Computed values

TbTaRu2 in Fm-3m, temperature: 300, doping: 20; scattering in proportion to the density of states in r2SCAN with spin-orbit coupling; thermopower at 300 K for electron doping of 10²⁰ cm⁻³ in the DOS scattering model: -5 μV K⁻¹; S (p = 10²⁰ cm⁻³, T = 300 K, τ⁻¹ ∝ DOS): -2 μV K⁻¹